Computed values

crystal	symmetry	system	method	remark	result
4H-SiC	No. 186	point defect B_Si, 4H, hexagonal silicon site, -1 charge state, defect density 1e20 cm⁻³, electron-phonon scattering neglected, isotropic average	HSE06 (partly with r2SCAN force constants) + T-matrix and Boltzmann transport	the same calculation in r2SCAN missed its lab check on dopants that give free carriers	κ_L (300 K, defect mass perturbation only) 403 W/m·K
ZnInGaO4	R3m	vacancy on Ga's site, ordered model, charge -3, no free-carrier scattering, averaged over directions	PBEsol (partly with r2SCAN force constants) + T-matrix and Boltzmann transport	the same calculation in r2SCAN missed its lab check on dopants that give free carriers; the defect's scattering is probably a little low; the real, disordered material conducts heat much less well; a lower structure may have been missed; this charge state may not be the stable one	lattice thermal conductivity at 300 K for a defect concentration of 1 × 10¹⁷ cm⁻³ 23.2 W/m·K; k_L (300 K, defect conc. 1e18 cm⁻³) 23.1 W/m·K; lattice thermal conductivity at 300 K for a defect concentration of 1 × 10¹⁹ cm⁻³ 21.9 W/m·K; lattice thermal conductivity at 300 K for a defect concentration of 1 × 10²⁰ cm⁻³ 16.2 W/m·K; lattice thermal conductivity at 300 K for a defect concentration of 1 × 10²¹ cm⁻³ 7.81 W/m·K